First-principles data

Ag1 Ca1 Ge2 (Pnma), (110) slab, 9.2 Å thin film | HSE | calculated band gap 0.00 eV